At the HSE06@PBE level, a 2D form of As1 Se3 Sn1 (space group R-3) (layer count 2) shows a calculated smallest direct gap of 1.053 eV.

At the r²SCAN+D3(BJ)-ATM level, a neutral Se vacancy (site 5 of 6) in SnPt3S2Se6 (space group P3m1) (36-atom cell, from the pure elements) (remark: doubtful: it includes the strain energy of another functional's geometry) shows a formation energy of 2.07 eV.

According to LDA, an Ag1 As1 I1 In1(11-20) slab (space group R3m) (film 8.6 angstroms in thickness) has an electron affinity of 4.26 eV.

According to PBE+D3(BJ), a 2D form of rhombohedral dibismuth triselenide (layer count 3) has a mean electron effective mass of 0.10 electron masses.

According to RPBE, a 2D form of Cl2 I1 P1 Sc2 has an ionization potential of 4.76 eV.

According to PBEsol, a Hg1 Se1 Te2 Zn2(11-20) slab (space group P3m1) (film 6.4 angstroms in thickness) has a surface energy of 0.24 J/m².

According to LDA, Sr substituting for K in KB3H3 (space group Fm-3m) (1 in 8) (remark: doubtful: the moment doesn't fit the electron count, so bands are partly filled on this k-mesh) has a net spin moment of the cell of 0.779 μB and a largest spin moment on one atom of 0.142 μB.

According to WC, the (110) surface of Ru2FeSn (space group Fm-3m) (8.7 Å film) (remark: doubtful: it includes the strain energy of another functional's geometry) has a surface energy of 2.00 J/m².

According to LDA, Sb on the S site (Sb_{S}) (site 2 of 2) in Pt1 S2 Se2 Sn1 (space group P3m1) (1/8 substitution) (remark: doubtful: it includes the strain energy of another functional's geometry) has a substitution energy of 1.53 eV.

According to PBEsol, a MnP-type nickel monosilicide(001) slab (space group Pnma) (film 11.0 angstroms in thickness) has a surface energy of 2.13 J/m².

According to MACE-MPA-0+D3(BJ) (machine-learned potential), ordered InTe0.25Se0.625S0.125 (space group Pm) has a formation energy of -0.45 eV per atom.

According to PBE, neutral antisite Sb on the Ga sublattice (Sb_{Ga}) (next to 3 As and 1 Sb) in CuPt-ordered GaAs0.5Sb0.5 (28-atom host supercell) has a mean outward shift of the defect site's first shell of neighbours of 0.238 Å and a largest shift of a host atom of 0.314 Å.

According to SevenNet-l3i5 (machine-learned potential), the (0001) surface of α-Ga2O3 (space group R-3c) (4.5 Å film) has a surface energy of 0.96 J/m².

According to PBE+D3(BJ), a 2D form of Bi1 Sb1 Sc2 Se4 Te2 (space group Cm) (1 layer thick) has a calculated band gap of 1.33 eV.

According to PBE, Ca on the La site (Ca_{La}) in strontium lanthanum ruthenium oxide Sr2LaRuO6 (space group R-3) (1/4 substitution) (remark: not the ground state; doubtful) has a net spin moment of the cell of 11 μB.

At the PBE level, a wolfram(111) slab (film 3.6 angstroms in thickness) shows a density of states within about 0.2 eV of the Fermi level of 1.714 states/eV per atom.